First-principles data

Within rev-vdW-DF2, N/WSi₂(112) (tetragonal, Si-terminated) (the most weakly bound atom of an adsorbed layer of 9.7 N atoms/nm² (8 per cell), with the others left on the surface, most stable site) (remark: the layer reconstructs the surface, and other reconstructions may be lower; metastable, as a structure with one of the layer's atoms under the surface lies lower) is found to have a N local vibrational mode (LVM) frequency, lowest of three, host frozen of 332 cm⁻¹, a second lowest of the three N normal-mode frequencies in a rigid host of 479 cm⁻¹ and a highest of the three N normal-mode frequencies in a rigid host of 862 cm⁻¹.